- ScInZnSe3 (#63), +2% biaxial strain in the (010) plane: r2SCANh volume 25.5 Å^3/atom
- CsRb2TlCl6 (#146): HISS computed direct band gap 4.727 eV, Voigt–Reuss–Hill shear modulus 4.97 GPa, aggregate Young's modulus Y (VRH) 13.39 GPa, elastic tensor component C11 24.17 GPa, elastic tensor component C12 14.55 GPa, elastic tensor component C13 11.28 GPa
- RbLi2Bi (R3m): PBEsol elastic tensor component C33 30.00 GPa, elastic tensor component C44 0.96 GPa, Poisson's ratio ν_H in the Hill approximation 0.299
- WPtAgAl (F-43m): PBEsol elastic tensor component C44 80.17 GPa, Poisson's ratio ν_H in the Hill approximation 0.390, longitudinal wave speed c_L in a polycrystal 4.396 km/s, polycrystalline shear wave velocity 1.870 km/s, Θ_D (elastic) 254.0 K
- Mg5ZnO6 (#187), -1% biaxial strain in the (11-20) plane: rigid-ion Morse (force field) strain energy 1.008 meV per atom, average in-plane stress (tensile positive) -1.435 GPa
- Ga3NPAs (#44): r2SCANh computed energy band gap 0.67 eV
- NaLuPo2 (#166): vdW-DF-C09 lowest zone-center optical phonon frequency (negative if imaginary) 70.48 cm⁻¹
- ScCd2 (#191), on the lattice of YCd2: r2SCAN DOS within ~0.2 eV of E_F 0.821 states/eV per atom, mean carrier speed at the Fermi energy 4.656 10⁵ m/s, directionally averaged bare plasma frequency 4.983 eV, basal-plane Drude plasma energy ħω_p 4.497 eV, c-axis Drude plasma frequency 5.835 eV, ρ_0λ averaged over transport directions 11.38 10⁻¹⁶ Ω m²